monoclinic HfO2 (P21/c), Mg on Hf's site, charge -2 by DFT-PBEsol -> separation between magnesium and its 4th closest neighboring oxygen atom 2.18 Å, Mg–O stretching force constant for the 4th nearest O atom 0.1 eV/Å², separation between magnesium and its 5th closest neighboring oxygen atom 2.24 Å, Mg–O stretching force constant for the 5th nearest O atom -0.8 eV/Å², separation between magnesium and its 6th closest neighboring oxygen atom 2.26 Å, Mg–O stretching force constant for the 6th nearest O atom -0.7 eV/Å²
zinc indium gallium oxide ZnInGaO4 (R3m, no. 160), magnesium-on-indium substitution, ordered model, charge -1 by DFT-HSE06 -> Mg–O distance to the 3 nearest O neighbors 2.16 Å, Mg–O stretching force constant for the 3 nearest O neighbors 0.6 eV/Å², distance from Mg to each of its 4th through 6th closest O neighbors 2.17 Å, k_stretch(Mg–O) for the 4th–6th nearest O 0.5 eV/Å²